## β-Si3N4(0001) surface terminated with 6.0 OH nm⁻² and 6.0 NH nm⁻², (dimethylamino)trimethylsilane adsorbed, 1.50 nm² cell
transition-state theory on rev-vdW-DF2//r2SCAN+rVV10 results
remark: not checked against measurements; the slab has a lower form
Arrhenius activation energy for molecular desorption (250 °C): 0.84 eV
base-10 logarithm of the rate constant for desorption of the intact molecule in s⁻¹ at 150 °C: 7.6
base-10 logarithm of the rate constant for desorption of the intact molecule in s⁻¹ at 250 °C: 9.6
base-10 logarithm of the rate constant for desorption of the intact molecule in s⁻¹ at 350 °C: 10.9
base-10 logarithm of the rate constant for desorption of the intact molecule in s⁻¹ at 450 °C: 11.8

## clean (110) surface of tungsten, Mo(CO)6 adsorbed on a full inhibitor layer of butanal (bound by butanal → C4H7O* + ½ H2; 4.0 per nm²), less one molecule per cell,, 1.48 nm² cell
transition-state theory on r2SCAN+rVV10 results
remark: not checked against measurements; with estimated vibrations
Arrhenius activation energy for molecular desorption (250 °C): 0.86 eV
log10 of the desorption prefactor of the molecularly adsorbed species in s⁻¹ at 250 °C: 19.5
base-10 logarithm of the rate constant for desorption of the intact molecule in s⁻¹ at 150 °C: 9.3
base-10 logarithm of the rate constant for desorption of the intact molecule in s⁻¹ at 250 °C: 11.3
base-10 logarithm of the rate constant for desorption of the intact molecule in s⁻¹ at 350 °C: 12.6

## methylated a-SiO2 (SiOCH model) with 2.8 Si-CH3 and 1.4 OH per nm², SiCl4 adsorbed, 1.45 nm² cell
transition-state theory on r2SCAN+rVV10 results
remark: not checked against measurements; one patch of a glass that a learned potential made; the slab may have a lower form
Arrhenius activation energy for molecular desorption (250 °C): 0.35 eV
log10 of the desorption prefactor of the molecularly adsorbed species in s⁻¹ at 250 °C: 15.7
base-10 logarithm of the rate constant for desorption of the intact molecule in s⁻¹ at 150 °C: 11.5
base-10 logarithm of the rate constant for desorption of the intact molecule in s⁻¹ at 250 °C: 12.3
base-10 logarithm of the rate constant for desorption of the intact molecule in s⁻¹ at 350 °C: 12.8

## bare Ru(0001), tetrakis(dimethylamido)titanium adsorbed on a full inhibitor layer of aniline (bound by aniline → C6H6N* + ½ H2; 1.9 per nm²), less one molecule per cell,, 1.57 nm² cell
transition-state theory on optB88-vdW//r2SCAN+rVV10 results
remark: not checked against measurements; with estimated vibrations
Arrhenius activation energy for molecular desorption (250 °C): 2.21 eV
base-10 logarithm of the rate constant for desorption of the intact molecule in s⁻¹ at 150 °C: -2.6
base-10 logarithm of the rate constant for desorption of the intact molecule in s⁻¹ at 250 °C: 2.5
base-10 logarithm of the rate constant for desorption of the intact molecule in s⁻¹ at 350 °C: 5.9

## amorphous HfO2 with 6.7 OH per nm², HfCl4 adsorbed on a full inhibitor layer of butanethiol (bound by BuSH + OH* → C4H9S* + H2O; 3.3 per nm²), less one molecule per cell,, 1.19 nm² cell
transition-state theory on ωB97M-V//r2SCAN+rVV10 results
remark: not checked against measurements; one patch of a glass that a learned potential made; with estimated vibrations
Arrhenius activation energy for molecular desorption (250 °C): 1.79 eV
base-10 logarithm of the rate constant for desorption of the intact molecule in s⁻¹ at 150 °C: -4.2
base-10 logarithm of the rate constant for desorption of the intact molecule in s⁻¹ at 250 °C: -0.1
base-10 logarithm of the rate constant for desorption of the intact molecule in s⁻¹ at 350 °C: 2.6